DFT results

## lanthanum gallium oxide (La3GaO6) in Cmc21, Cl_O, 4a site at (0, 0.45, 0.7)
r2SCAN with HSE06 band edges results
trap level E_t − E_v (+1/-1): 4.13 eV
trap depth E_c − E_t (+1/-1): 1.35 eV

## barium monoferrite (BaFe2S4), (1 0 0) slab, terminated by S over S and BaFe2
r²SCAN results
surface relaxation Δz of the outer S atoms (relative to the slab center, outward positive): 0.05 Å

## lithium strontium manganese nitride (Li3SrMnN3) in R-3, (10-14) slab, terminated by Li (out of LiN) over N (out of LiN) and Li, from the bulk band edges
r²SCAN results
E_vac − E_VBM: 2.90 eV

## Cs2PtC2 in P-3m1, C vacancy
r2SCAN with HSE06 band edges results
emission FWHM at 300 K for electron capture in charge state +1: 0.27 eV